Simulation summary

trigonal Pd1 Y3 Zn2 (P-3m1) was studied in LDA, where its average DOS within approximately ±0.2 eV of the Fermi level equals 0.566 states/eV per atom.